DFT results

r2SCAN+rVV10 predicts that GaSiTe (R-3m) has a binding energy of a hydrogen-like donor of 33.0 meV, an orbital radius of a hydrogen-like donor of 20.5 Å and a static permittivity that screens a point charge of 10.5.
r2SCANh gives monoclinic Al3Cu4GeMg8Se16 (Cm) a volume of 24.2 Å³ per atom.
r2SCAN+U gives rhombohedral Ca33Mn4O38Sn (R3) a bulk modulus of 116 GPa.
HSE06 gives monoclinic Al2Ca4Ga4O14 (C2) a net moment of 0.00 μB per atom.
r2SCAN+rVV10 predicts that rhombohedral AsGa2In2O10Tl (R-3) has an energy of formation of -1.63 eV per atom.
r2SCAN+rVV10 predicts that tetragonal La2O8SSi (I-4) has a calculated least direct gap of 4.70 eV.
r2SCAN gives tetragonal IrO6TiV (P-421m) a density of 6.93 g/cm³, an energy above competing phases of 64 meV/atom and a cohesive energy of 5.98 eV/atom.
HSE06 predicts that CoIn2S4 thiospinel has a calculated band gap of 1.97 eV.